{"compound": "α-cristobalite SiO₂(101) with a single-silanol density of 4.9 nm⁻²", "system": "band of the antisymmetric Mo-Cl stretch of Cl bonded to Mo (the higher in wavenumber of 2 such; one mode per cell) at the reacting site before the step O-MoCl4* + AlEt3 → O-MoEtCl3* + AlEt2Cl (earlier: MoCl5 binds at O-H and loses Cl as HCl), slab model with a cell area of 1.6 nm²", "method": "r2SCAN+rVV10", "remark": "such values missed their lab check in r2SCAN+rVV10", "harmonic normal-mode frequency [1/cm]": 434}
{"compound": "bare (-111) surface of monoclinic HfO₂", "system": "band of the symmetric N-C stretch of CH3 bonded to N (the lower in wavenumber of 2 such; one mode per cell) at the reacting site after the step SiMe2(NMe2)2 → SiMe2(NMe2)* + NMe2*, slab model with a cell area of 1.3 nm²", "method": "rev-vdW-DF2", "remark": "such values missed their lab check in r2SCAN+rVV10; the product may have lower forms", "harmonic normal-mode frequency [1/cm]": 914}
{"compound": "clean (110) surface of molybdenum", "system": "band of the antisymmetric deformation of CH3 bonded to Al and Mo (the lower in wavenumber of 2 such; one mode per cell) at the reacting site after the step AlHMe2 → AlMe2* + H*, slab model with a cell area of 1.1 nm²", "method": "rev-vdW-DF2", "remark": "such values missed their lab check in r2SCAN+rVV10; the product may have lower forms", "harmonic normal-mode frequency [1/cm]": 1286}
{"compound": "H/Si(110) (H-capped everywhere but the reacting site)", "system": "band of the umbrella of SiH3 bonded to Si (one mode per cell) at the reacting site after the step Si2H6(g) → Si2H5* + H* (at two bonded surface atoms (bare Si and bare Ge)), slab model with a cell area of 1.3 nm²", "method": "r2SCAN+rVV10", "remark": "the product may have lower forms", "harmonic normal-mode frequency [1/cm]": 865, "ω_harm (D in place of H) [1/cm]": 639}
{"compound": "NH₂/NH-terminated β-Si₃N₄(0001) (6.0 NH₂ nm⁻², 6.0 NH nm⁻²)", "system": "band of the scissor of NH2 bonded to Si (2 modes per cell) at the reacting site after the step N-H* + Si(nPr)(OMe)3 → N-Si(nPr)(OMe)2* + MeOH, slab model with a cell area of 1.5 nm²", "method": "r2SCAN+rVV10", "remark": "such values missed their lab check in r2SCAN+rVV10; the product may have lower forms", "intensity-weighted harmonic frequency ΣI_iω_i/ΣI_i [1/cm]": 1529, "ω_harm (D in place of H) [1/cm]": 1148}